When the (C$_{\mathrm{O}}$ + Ti$_{\mathrm{In}}$) complex in c-indium sesquioxide (charge +2, spin 1/2, on the In site with 6 O at a mean 2.19 Å, about C1 symmetry, nucleus: In with 5 O at 2.16 to 2.20 Å and 1 C at 2.40 Å, 2.4 Å from the atom with the most spin) is calculated with DD-PBE0 on HSE06 geometries, the e²Qq/h of ¹¹⁵In is 118 MHz and the Voronoi spin population of the atom is 0.044 electrons.